Calculated properties

1. In2Al3NSb4 in R3m: MACE-MPA-0 (machine-learned potential) ΔEf 0.02 eV atom⁻¹
2. ScAgSe₂ in P3m1, #156: MACE-MPA-0 (machine-learned potential) ΔEf -1.08 eV atom⁻¹
3. NiSeS in P2₁3, #198: LDA ΔEf -0.40 eV atom⁻¹
4. Fe₆CoNi₃ in P4mm, #99: SOGGA (remark: doubtful: it includes the strain energy of another functional's geometry) ΔEf 0.01 eV atom⁻¹